First-principles data

| Formula | Space group | Theory | Remark | ΔH_mix relative to Zr3PbO8 (I-42m) and Hf3PbO8 (I-42m) [meV/atom] |
|---|---|---|---|---|
| Hf2ZrPbO8 | I-4, #82 | DFT-r2SCAN | doubtful: the cell and its end members may not have kept one structure | -0.446 |